Simulation summary

formula  space group  case  theory  remark  result
the second intermediate in the aqueous cleavage of the Si-Si bond of Si(SiH3)2(OH)-SiH3 (a cluster model of silicon) by OH⁻  -  1 further explicit water, etchant at 1 mol/L, associative path; at this point: with the bond broken and a new group on the center  ωB97M-V/SMD//B3LYP-D4  -  IAO atomic charge at the Si centre 1.06 e; leaving Si atom charge (IAO) -0.26 e
Si(OMe)4 adsorbed on hydroxylated α-Al2O3(0001), with 15.3 bridging OH per nm²  -  coverage 0.73 per nm², intact  HSE06-D3//r²SCAN+rVV10  not checked against measurements  adsorption energy (negative if bound) -0.89 eV
clean Ru(0001) surface  -  C atom (in C12H13Ru; bonded to 2 H and 2 C; one of 2 alike) of reacted (benzene)(1,3-cyclohexadiene)ruthenium (split into C12H13Ru (on Ru) and H (on Ru)), coverage 0.99 per nm²  r²SCAN ΔSCF on r²SCAN+rVV10 geometries  not checked against measurements; other products may be lower  initial-state part of the C 1s shift (relative to C bonded to 2 H and 2 C in gaseous Ru(C6H6)(chd), after adding the adsorbate-free surface's work function) 1.91 eV
gas-phase reaction Si(OCH3)3(CH2CH2CH3) + Si(OH)3(Si(OH)3) → Si(OCH3)2(Si(OH)3)(CH2CH2CH3) + Si(OH)3(OCH3)  -  second reactant: a molecular model of an oxygen vacancy, which is an Si-Si bond; surface modeled: silica  ωB97M-V//ωB97X-D3(BJ)  not checked against measurements  298 K reaction enthalpy -1.3 kJ mol⁻¹; molar Gibbs energy change on reaction at 100 °C and a pressure of 1 bar -1.8 kJ mol⁻¹; molar Gibbs energy change on reaction at 200 °C and a pressure of 1 bar -2.0 kJ mol⁻¹; molar Gibbs energy change on reaction at 300 °C and a pressure of 1 bar -2.1 kJ mol⁻¹; molar Gibbs energy change on reaction at 400 °C and a pressure of 1 bar -2.4 kJ mol⁻¹
amorphous WO3 with 4.1 OH per nm² (a model of tungsten's native oxide)  -  reaction O-H* + Hf(NMe2)4 → O-Hf(NMe2)3* + HNMe2 (Hf(NMe2)4 = tetrakis(dimethylamido)hafnium) at a full inhibitor layer of trimethoxy(propyl)silane (bound by Si(nPr)(OMe)3 + H* → SiC5H13O2* + CH4O; 2.0 per nm²), less one molecule per cell,, 1.46 nm² cell, gas at 10 Pa  transition-state theory on rev-vdW-DF2//r²SCAN+rVV10  not checked against measurements; from a constrained structure, not a true saddle; one patch of a glass that a learned potential made; with estimated vibrations  Arrhenius activation energy at 250 °C, relative to the adsorbed state 0.59 eV; log10(k/s⁻¹) from the adsorbed state at 250 °C 4.3; log kb (base 10, backward reaction, s⁻¹) at 250 °C 3.2; log10 of the reaction probability at 250 °C -6.2
the sublimation 2 BiI3(s) → Bi2I6(g)  -  layered structure, space group R-3, 2 formula units per primitive cell  PBE0-D4//rev-vdW-DF2  the same calculation in rev-vdW-DF2 missed its lab check on differences between like compounds  sublimation energy at 0 K without ZPE 269.9 kJ mol⁻¹; heat of sublimation at 298 K 265.0 kJ mol⁻¹
aminated monoclinic HfO2(001), with 3.8 bridging NH2 and 3.8 bridging OH per nm²  -  reaction BuSH → SBu* + H* (by S-H scission; BuSH = butanethiol), 1.06 nm² cell  r²SCAN+rVV10  the slab has a lower form  dTS(H–O) of the bond formed in the reaction 1.25 Å; dTS(S–Hf) of the bond formed in the reaction 2.88 Å; S–H separation at the saddle point for the bond that breaks 1.63 Å; lower limit of the transition-state imaginary frequency 796 cm-1
elementary step Al(Me-AMD)Cl* → Al(Me-AMD)* + Cl* over the Al–Rh-terminated (110) surface of RhAl  -  Me-amd: N,N'-dimethylacetamidinate  rev-vdW-DF2  this method missed its lab check  barrier height from the adsorbed reactant to the transition state 0.34 eV
C2H4 adsorbed on N/Ti-terminated TiN(100)  -  -  r²SCAN+rVV10//rev-vdW-DF2  the same calculation in rev-vdW-DF2 missed its lab check on binding energies  harmonic ΔG_ads at 200 °C, 10 Pa 0.57 eV; harmonic ΔG_ads at 300 °C, 10 Pa 0.79 eV; harmonic ΔG_ads at 400 °C, 10 Pa 1.00 eV
dissociative ionization of gaseous AlH3(PH3) by electron impact to give AlH3 + PH3⁺ + 2 e⁻  -  -  ωB97M-V//ωB97X-D3(BJ)  not checked against measurements  Eth (thermochemical, 0 K) 10.37 eV
amorphous In-Ga-Zn oxide (In:Ga:Zn = 4:1:1)  -  O atom (neighbours Ga at 1.94 Å (which has 5 O), Zn at 2.05 Å (4 O), In at 2.21 Å (5 O), In at 2.23 Å (6 O); 2.57 Å from the defect) at an O vacancy (charge +2; the missing O was bonded to 3 In and 1 Zn; nearest metals Zn at 2.1 Å, In at 2.4 Å, In at 2.7 Å, In at 2.8 Å and Ga at 3.2 Å), 1 eV broadening, energy scale calibrated to ZnO's measured peak  r²SCAN with half a core hole  not checked against measurements; a learned potential made the glass; includes a lasting rearrangement of the glass  oxygen K-edge photoabsorption cross section at peak 1 of 2 1.08 Mb; O K-edge XANES peak height (absolute cross section, 2nd of 2 peaks) 0.99 Mb
bare Mo(110) surface  -  ordered monolayer of the sulfonic acid C4H10O3S (R-SO3H → RSO3* + ½ H2, R = butyl)  r²SCAN+rVV10 on rev-vdW-DF2 geometries  this kind of calculation missed its lab check  surface coverage that minimizes the energy per molecule (out of 3.58, 4.09 and 4.77) 4.77 molecules/nm²
the aqueous cleavage of the Si-O bond of Si(OPO(OH)2)(OSiH3)2-OSiH3 (a cluster model of SiO2) by F⁻  -  3 further explicit waters, etchant at 1 mol/L, associative path  r²SCAN-D4/SMD//B3LYP-D4  this method missed its lab check  G_rel of the reactant complex (RC) at 25 °C, with the infinitely separated reactants set to zero -28.4 kJ mol⁻¹; ΔG‡(TS1) vs. separated reactants (Si–F formation + H transfer, 25 °C) -9.1 kJ mol⁻¹; ΔGIM relative to the sum of the isolated reactants (adduct intermediate, T = 25 °C) -32.5 kJ mol⁻¹; ΔG(separated reactants → TS2) for Si–O bond cleavage with transfer of hydrogen at 25 °C -14.5 kJ mol⁻¹; ΔG of the product complex vs. separated reactants (25 °C) -26.1 kJ mol⁻¹
the gas-phase dissociative ionization e⁻ + RuI4 → RuI3 + I⁺ + 2 e⁻  -  -  ωB97M-V//ωB97X-D3(BJ)  not checked against measurements; includes a large, rough spin-orbit shift  Eth (thermochemical, 0 K) 11.81 eV
InGaZnO4 (amorphous, low density, 4.75 g/cm³)  -  Zn atom (with a share of the trapped electrons; neighbours O at 1.83 and 1.87 Å; nearest metal In at 2.59 Å; 2.25 Å from the defect) at an O vacancy (charge 0; the missing O was bonded to 2 In and 1 Zn; nearest metals In at 1.8 Å, Zn at 2.2 Å, In at 2.5 Å, Ga at 3.3 Å and In at 3.6 Å)  LAK ΔSCF on r²SCAN geometries  not checked against measurements; a learned potential made the glass; includes a lasting rearrangement of the glass  Zn 2p core-level shift (CLS) from the mean Zn binding energy in the pristine film -0.14 eV
defective SrTiO3 in the perovskite structure with 1 O vacancy and 2 Ti-site Y per 8 f.u.  -  lowest arrangement found, stress-free, space group P1, pseudocubic axes a ≤ b ≤ c  LDA  not checked against measurements; omits the quantum motion that keeps real SrTiO3 non-polar; includes local shifts around the defects  mean Ti polar displacement ⟨ua⟩ 0.059 Å; mean Ti polar displacement along the b axis 0.018 Å; mean polar off-centring of titanium along the c axis 0.081 Å
gas-phase reaction Si(NEt2)(OMe)3 → Si(OMe)3 + NEt2  -  -  PBE0-D3(BJ)  not checked against measurements  bond-breaking enthalpy at 298 K 401.8 kJ mol⁻¹; ΔS_rxn at 298 K and 1 bar 204 J/(mol K)
amorphous indium-zinc oxide (1:1 In:Zn)  -  O atom (bonded to 3 In and 1 Zn at 2.09 to 2.34 Å), defect-free, quenched sample 4  r2SCAN  such values missed their lab check; a learned potential made the glass  ¹⁷O C_Q 3.46 MHz; η (EFG) 0.29
hydroxylated monoclinic ZrO2(-111), with 4.5 bridging OH per nm²  -  reaction O-H* + Ru(EtCp)2 → O-Ru(EtCp)* + EtCpH (Ru(EtCp)2 = bis(ethylcyclopentadienyl)ruthenium) at a full inhibitor layer of bis(dimethylamino)dimethylsilane (bound by SiMe2(NMe2)2 + H* → SiC4H12N* + C2H7N; 2.3 per nm²), less one molecule per cell,, 1.33 nm² cell, gas at 10 Pa  transition-state theory on rev-vdW-DF2//r²SCAN+rVV10  not checked against measurements; with estimated vibrations  log10 of the net rate per site in s⁻¹ at 150 °C, ignoring competing reactions -21.8; log10 of the net rate per site in s⁻¹ at 250 °C, ignoring competing reactions -18.0; log10 of the net rate per site in s⁻¹ at 350 °C, ignoring competing reactions -15.4
ReBiO4  No. 63  r2SCAN structure, axes a < c < b  r²SCAN + Boltzmann transport with a constant relaxation time  this method missed its lab check on Hall coefficients for a constant mean free path; the mean Hall coefficient's sign depends on the scattering that is assumed; so anisotropic that a polycrystal's value can lie far from the mean; numerically unsure, as it hardly conducts in one direction  ordinary low-field Hall coefficient RH for B ∥ a at 295 K (negative for electrons) 1.48 ×10⁻¹⁰ m³/C; ordinary RH at 295 K (H ∥ b, low-field limit, negative if electron-like) 0.290 ×10⁻¹⁰ m³/C; low-field ordinary Hall coefficient RH at 295 K for B ∥ c -0.678 ×10⁻¹⁰ m³/C; ordinary Hall effect (OHE) coefficient averaged over orientations at 295 K (weak field, negative for electrons) 0.364 ×10⁻¹⁰ m³/C
clean W(110) surface  -  reaction [C2H3O2]* + MoO2Cl2 → Cl* + [C2H3O2]MoO2Cl* at a full inhibitor layer of acetic acid (bound by AcOH → C2H3O2* + ½ H2; 7.4 per nm²), 1.48 nm² cell  rev-vdW-DF2//r²SCAN+rVV10  not checked against measurements; an unconfirmed saddle  transition-state energy relative to the separated reactants 1.45 eV
gas-phase electron-impact dissociative ionization ReOF4 + e⁻ → O⁺ + ReF4 + 2e⁻  -  -  r²SCAN-D4//ωB97X-D3(BJ)  not checked against measurements  Eth (thermochemical, 0 K) 20.30 eV
Si(100)-(2×1) with one H on each dimer atom and adsorbed GeH4  -  coverage 0.85 per nm², intact  HSE06-D3//r²SCAN+rVV10  not checked against measurements  adsorption energy (negative if bound) -0.30 eV
δ-ZnCl2 (100) slab  -  reaction Zn* + 2 Cl* + CH4(g) → Zn vacancy + ZnCl(CH3)(g) + HCl(g) at a top Zn atom (originally bonded to 4 Cl), 1.82 nm² cell  r²SCAN+rVV10  this method missed its lab check on which materials etch  overall reaction energy per removed atom 3.96 eV
the reaction N2O* → NO* + N* on Ni(111)  -  -  optB88-vdW//rev-vdW-DF2  the same calculation in rev-vdW-DF2 missed its lab check  barrier height from the adsorbed reactant to the transition state 0.37 eV; transition-state energy referenced to the vapour-phase reactant -0.24 eV
the gas-phase reaction SeH(SMe) → Se + MeSH  -  -  r²SCAN-D4//PBE0-D3(BJ)  not checked against measurements  ΔH_298K for the reaction 195.6 kJ mol⁻¹
Co(tmeda) adsorbed on Si-terminated CoSi2(111)  -  tmeda: tetramethylethylenediamine  optB88-vdW//rev-vdW-DF2  the same calculation in rev-vdW-DF2 missed its lab check  formation energy referenced to solid Co and gas-phase CH4, NH3 and H2 3.65 eV
oxygen at the symmetric [1-10] tilt boundary Σ3 (112) of fcc rhodium  -  interstitial, 1.41 solute atoms per nm²  r2SCAN  -  d_min(O-Rh) 2.03 Å; net atomic charge of the O solute from Bader analysis -0.91 e; change in grain boundary normal expansion with respect to the clean boundary 0.10 Å
near-interfacial O_i defect in an a-Al2O3/a-InGa3Zn2O8 stack  -  0.9 Å into the amorphous InGa3Zn2O8 from interface 2, bonded to 1 Al + 1 In + 1 O at charge +2, bonded to 1 Ga + 1 In + 1 Zn at charge -2  HISS  one site in one model; not converged with the cell's size; the same calculation in HSE06 missed its lab check  (+2/0) charge transition level above the a-InGa3Zn2O8 VBM 1.28 eV
CH2CCHCCH* → CH2CCHCC* + H* on Al/Ni-terminated NiAl(110)  -  -  harmonic transition-state theory on optB88-vdW//rev-vdW-DF2  the same calculation in rev-vdW-DF2 missed its lab check on barriers  log10 of the forward rate constant in s⁻¹ at 200 °C 4.3; log10 of the forward rate constant in s⁻¹ at 300 °C 5.9; log10 of the forward rate constant in s⁻¹ at 400 °C 7.0; log10 of the reverse rate constant in s⁻¹ at 300 °C, per site at unit coverages 6.6; log10 of the reactive sticking coefficient at 300 °C 0.0
the gas-phase dissociative ionization e⁻ + GeO(OH) → GeO + OH⁺ + 2 e⁻  -  -  PBE0-D3(BJ)//ωB97X-D3(BJ)  not checked against measurements  Eth (thermochemical, 0 K) 14.70 eV
rutile TiO2  -  (110) film at +2% biaxial strain, space group Ima2, the ideal rutile cell's axes a ≤ b  r²SCAN+rVV10  this method missed its lab check; functionals disagree on how polar it is; the cell is polar, so this may be a frozen ferroelectric's response; r2SCAN+rVV10 missed a lab check of how strain shifts anatase's soft mode; undoped rutile TiO2 comes out much too soft  wavenumber of the soft transverse optical phonon polarised along a 90 cm-1; soft-mode frequency ωs in the b direction 90 cm-1; soft-mode frequency along the c axis 17 cm-1; a-axis soft-mode contribution normalized to the a-axis ionic dielectric constant 0.38; fraction of the b-axis ionic permittivity due to the soft mode 0.38; relative contribution of the soft mode to the lattice dielectric constant along c 0.11